Calculated properties

Compound; Space group; Case; Functional; Remark; Result
unsupported 8-cation-layer (011) slab cleaved from ferroelectric o-Hf0.5Zr0.5O2 (Pca21); -; polar axis: c, ordering: alternate Hf and Zr planes, adsorbate loading per face: 1 HF per 37 Å²; r2SCAN on r2SCAN+rVV10 geometries; not checked against measurements; bulk energy difference ΔE, parent phase minus monoclinic (P21/c) phase 54.6 meV per cation
a shorted capacitor of tetragonal (P4mm) PbTiO3 (001) between Pt(001) electrodes; -; 25 cation planes thick, ending in TiO2, fcc Pt strained to fit the film, abrupt single-domain model, planes counted from the interface that the polarization points away from; r2SCAN+rVV10; not checked against measurements; out-of-plane polar displacement of cations relative to anions in cation layer 25 0.41 Å
substitutional As on the Si sublattice at the (211) twin boundary in C11b MoSi2; -; one solute per 0.85 nm² of boundary area; DFT (PBEsol); not checked against measurements; change in Griffith work of interfacial separation per solute atom (Rice-Wang, negative if embrittling), solute at the energetically preferred site on either fracture surface -1.19 eV
InGaZnO4 quenched into the amorphous state at 3 K ps⁻¹; -; "In atom (neighbours O at 2.15, 2.20, 2.27, 2.28, 2.32 and 2.42 Å; nearest metal Zn at 3.16 Å; 2.58 Å from the defect) at an O vacancy (charge +1; the missing O was bonded to 3 In and 1 Zn; nearest metals In at 2.1 Å, Zn at 2.2 Å, In at 2.6 Å, In at 3.1 Å and In at 3.3 Å)"; LAK on r2SCAN geometries; "not checked against measurements; a learned potential made the glass; it may ionize in a larger cell; the isotropic part lacks core polarization; this form is never the stable one in HSE06"; "¹¹⁵In hyperfine tensor average (Axx + Ayy + Azz)/3 464 MHz; A_min(¹¹⁵In) (hyperfine principal value of smallest magnitude) 457 MHz; ¹¹⁵In hyperfine interaction along the principal axis of second-strongest coupling 459 MHz; ¹¹⁵In HFCC (largest-magnitude principal component) 478 MHz"
free-standing HfO2 slab (parent phase: monoclinic P21/c, orientation: (111), cation layers: 8); -; no adsorbates; one-shot HSE06 on r2SCAN+rVV10 orbitals and geometries; "not checked against measurements; the k-mesh can miss a band edge"; "IP (average of both sides) 7.93 eV; χ (mean of both faces) 2.30 eV; computed band gap (counting any surface states) 5.6 eV"
cuprite (cuprous oxide); -; complex of a vacancy on the oxygen sublattice and the hydrogen interstitial (V_O–H_i), defect charge of -1; DFT (r2SCAN); -; atoms-in-molecules (AIM) charge of one oxygen atom 3.5 Å from the defect's center -1.10 e
layered Ruddlesden-Popper perovskite Sr3Ti2O7; -; (001) film at +2% biaxial strain, space group Fmm2, the ideal Ruddlesden-Popper cell's axes a ≤ b, single domain at 0 K and fixed strain; r2SCAN+rVV10 with PBEsol's Born charges and ε∞; "this method missed its lab check; functionals give different space groups; the cell is polar, so this may be a frozen ferroelectric's response"; "average static dielectric constant 97.8; zero-frequency dielectric constant for E ⊥ film plane 23.6; static dielectric tensor component εaa 135; static κ along the b axis 135; c-axis static dielectric constant 23.6"
a free-standing (-201) film of 6 cation layers cut from β (C2/m) Ga2O3; -; indexed on a 12.2 × 3.0 × 5.8 Å cell, 2×1 cell, with 2 NH3 taken up on each face per 45 Å² cell; r2SCAN+rVV10; not checked against measurements; "E_surf (mean of both faces, relative to the crystal and free NH3 at 0 K) 0.3 J/m²; energy relative to the bulk β (C2/m) phase and free NH3 at 0 K 80.8 meV per cation; ΔE per adsorbed NH3 with respect to the clean film (negative when adsorption is favored) -1.322 eV"
+2 charged peroxide defect (self-trapped holes) in amorphous indium gallium zinc oxide (In:Ga:Zn = 3:2:1); -; -; HISS; "a learned potential made the glass; not checked against measurements, and a related check on crystals missed"; "std. dev. of the (+2/0) CTL over VBM sites 0.20 eV; site-to-site spread (1σ) in the +2/0 transition level above Ev for sites at the top of the valence band 0.21 eV"
an isolated pair of neutral Y and Pd atoms; -; lowest electronic state found, relative to the separate atoms; scalar-relativistic r2SCAN; not checked against measurements; "E_int at R = 0.3 Å 10662.9 eV; E_int at R = 0.35 Å 7268.5 eV; E_int at R = 0.4 Å 5134.7 eV; E_int at R = 0.45 Å 3607.2 eV; E_int at R = 0.5 Å 2608.5 eV; E_int at R = 0.6 Å 1477.3 eV"
bare Cu(111); -; ordered monolayer of the thiol C12H23F3S (R-SH → RS* + ½ H2, R = 12,12,12-trifluorododecyl), 3.64 molecules per nm², 1 per cell; rev-vdW-DF2; "this kind of calculation missed its lab check; without the metal adatoms that real thiolates bind; such tilts were far too large"; polar angle of the tail axis measured from the substrate normal 52 deg
Ta2B; I4/mcm; r2SCAN structure; hybrid DFT (HSE06); the lattice has imaginary phonons at 295 K in one or more functionals; vF (Fermi-surface average) 6.20 ×10⁵ m/s
amorphous gallium zinc oxide with an atomic Ga:Zn ratio of 1:5; -; "Zn atom (bonded to 3 O; 3.84 Å from the defect) at interstitial H (charge -1; as H on metal; nearest metals Ga at 1.6 Å, Zn at 2.0 Å, Zn at 2.8 Å, Zn at 2.9 Å and Zn at 3.1 Å)"; DFT (r2SCAN); "such values missed their lab check; a learned potential made the glass; usually not the lowest form at this charge; includes a lasting rearrangement of the glass"; "⁶⁷Zn C_Q 52.5 MHz; quadrupole asymmetry parameter η 0.29"
monoclinic C5Nb6; -; -; optB88-vdW//rev-vdW-DF2; not checked against measurements; heat of formation at 298 K from harmonic phonons -0.680 eV atom⁻¹
B20 cobalt monosilicide; P213, cubic; -; r2SCAN+rVV10//rev-vdW-DF2; -; heat of formation at 298 K from harmonic phonons -0.511 eV atom⁻¹
pristine (100) surface of TiN; -; "MoF6 adsorbed on a full inhibitor layer of bis(dimethylamino)dimethylsilane (bound by SiMe2(NMe2)2 → SiC4H12N* + C2H6N*; 1.1 per nm²), less one molecule per cell,, slab cell with a surface area of 1.78 nm²"; r2SCAN+rVV10; -; "closest F···Ti contact, F of the molecule to Ti of the surface 2.00 Å; precursor Mo height above the top non-hydrogen atom of the undisturbed layer -0.5 Å; adsorbate net charge from Bader analysis -1.71 e"
substrate-free ZrO2 film 2 cation layers thick, cut parallel to the (001) plane of the tetragonal P42/nmc crystal; -; orientation given for a 3.6 × 3.6 × 5.2 Å bulk cell, top and bottom each with 2 × (O exchanged for 2 F) per 26 Å²; r2SCAN+rVV10; not checked against measurements; bulk energy difference ΔE, parent phase minus monoclinic (P21/c) phase 60.9 meV per cation
AlPd; P213, cubic; palladium self-interstitial (Pd_i), lowest-energy non-dumbbell interstitial found, in an open site; PBEsol + dilute-defect thermodynamics with r2SCAN vibrations; not checked against measurements; "log10 of the equilibrium defect site fraction (per lattice site) at 400 °C, on-stoichiometry -23.1; log₁₀ of the thermal-equilibrium defect concentration per lattice site at 400 °C for an 0.2 at.% Al excess -27.2; log₁₀ of the thermal-equilibrium defect concentration per lattice site at 400 °C for an 0.2 at.% Pd excess -18.9"
Si(100)-(2×1), with one H on each dimer atom; -; "reaction Si-H* + Ru(EtCp)(dmpd) → Si-Ru(dmpd)* + EtCpH (with further changes of bonds; Ru(EtCp)(dmpd) = (2,4-dimethylpentadienyl)(ethylcyclopentadienyl)ruthenium), 1.18 nm² cell"; r2SCAN+rVV10; other bonds change too; length of the Ru-Si bond created by the reaction, measured in the product 2.36 Å
Gd-doped wurtzite AlN with Gd on 8.33% of cation sites; -; (0001) film biaxially strained by -1%, one Al44Gd4N48 SQS, P reversal in 48 f.u., lowest path found, path unconstrained; r2SCAN+rVV10; 4f levels left out; "cell volume per cation at the saddle point 22.10 Å³; c/a at the transition state 1.654; computed band gap (at the transition state) 3.7 eV"
bare RuAl(110); -; "surface Ru atom (bonded to 6 Al and 4 Ru, and to O and C of the adsorbate; 0.1 Å above the adsorbate-free surface's top heavy atom; one of 2 alike) beside reacted tricarbonyl(2,3-dimethylbutadiene)ruthenium (split into C8H10O2Ru (on Al and Ru) and CO (on Ru)), coverage 1.00 per nm²"; PBEsol ΔSCF on r2SCAN+rVV10 geometries; "its lab check passed, but had no case like this; other products may be lower"; ruthenium 3d5/2 core-electron binding energy shift (ΔCEBE) from the same level in the substrate 0.20 eV
amorphous Al2O3 on an amorphous Si3N4 substrate; -; "O atom (bonded to 3 Al at 1.77 to 1.93 Å; 1.1 Å into the amorphous Al2O3 from the interface) in a stack"; hybrid DFT (HSE06); one small model of the interface; O IAO charge (ground state) -0.89 e
silver; Fm-3m, cubic; Ga-In complex formed by replacing two Ag atoms with one Ga and one In, 4.14 Å pair in a 108-site cell, parent sites 4.11 Å apart, 4 host atoms common to both first shells; PBEsol on rescaled r2SCAN geometries; "the same calculation in r2SCAN missed its lab check on indium's pairs in Cu and Ag; may not be converged with the k-mesh"; binding energy (positive for attraction) -0.050 eV
the gas-phase dissociative electron attachment e⁻ + WEtCl5 → WEtCl4⁻ + Cl; -; -; PBE0-D3(BJ)//ωB97X-D3(BJ); not checked against measurements; minimum energy thermochemically required for the reaction at 0 K -0.85 eV
loss of one Cl atom from adsorbed AlCl4 to the surface, forming AlCl3* and Cl*, on Al-terminated Al3Ti(110); -; -; harmonic transition-state theory on rev-vdW-DF2; this method missed its lab check on barriers; "log10 of the forward rate constant in s⁻¹ at 200 °C 12.2; log10 of the forward rate constant in s⁻¹ at 300 °C 12.2; log10 of the forward rate constant in s⁻¹ at 400 °C 12.2; 300 °C reverse rate constant per site at unit coverages, log10(k/s⁻¹) 8.9"
one Ir atom on free-standing graphene with a divacancy whose 4 rim atoms are each terminated by one H; -; -; rev-vdW-DF2 on r2SCAN+rVV10 geometries; the same calculation in r2SCAN+rVV10 missed its lab check; "energy at the top of the pass-through barrier, relative to the atom far from the sheet -2.53 eV; energy at the top of the pass-through path measured from the adatom state on the pristine monolayer -1.02 eV"
cubic boron arsenide; -; carbon interstitial (C_i); DFT (r2SCAN); -; "net atomic charge of C from Bader analysis, defect charge state +1 -1.59 e; net atomic charge of C from Bader analysis, defect charge state 0 -1.85 e; net atomic charge of C from Bader analysis, defect charge state -1 -1.91 e"
surface step H2* + Cl* → HCl* + H* over Si-terminated CoSi2(111); -; -; rev-vdW-DF2; this method missed its lab check; reaction barrier referenced to the separately adsorbed reactants 1.11 eV
the reaction Rh(C2H4)(Cp)* → Rh(Cp)* + C2H4* on Al/Rh-terminated RhAl(110); -; -; harmonic transition-state theory on RPBE//rev-vdW-DF2; no saddle, as the path falls straight to the products; "log10 of the forward rate constant in s⁻¹ at 200 °C 9.7; log10 of the forward rate constant in s⁻¹ at 300 °C 10.4; log10 of the forward rate constant in s⁻¹ at 400 °C 10.8; 300 °C reverse rate constant per site at unit coverages, log10(k/s⁻¹) 1.2"
reaction Ti(N(CH3)2)2* → Ti(N(CH3)2)* + N(CH3)2* on Si-terminated TiSi(210) (axes b < c < a); -; -; RPBE//rev-vdW-DF2; this method puts whole depositions too far uphill; reaction energy for separately adsorbed reactants and products 0.95 eV
TaC; Fm-3m; Mn migration by the interstitial mechanism; PBEsol on r2SCAN geometries; not checked against measurements; "3D migration barrier 1.63 eV; E_sol of Mn at the highest saddle point (μ_Mn = E_bulk) 7.56 eV"
aqueous conversion of [BaF(OH)(H2O)6] (square antiprismatic, singlet) to [BaF(OH)(H2O)4] (trigonal prismatic, singlet); -; equation balanced using liquid H2O; ωB97M-V/SMD//B3LYP-D4 with 12 explicit outer waters and a learned potential's vibrations; "not checked against measurements; unsure by about 10 kJ/mol"; standard Gibbs energy difference (products − reactants) at 25 °C 14.0 kJ mol⁻¹